{"compound": "Ta5N6", "space_group": "P63/mcm", "system": "Ga on Ta's site, the lowest of the inequivalent sites", "method": "RPBE on r2SCAN geometries", "remark": "not checked against measurements", "defect formation energy of dissolved Ga, chemical potentials fixed by bulk Ga and bulk Ta [eV]": 1.97}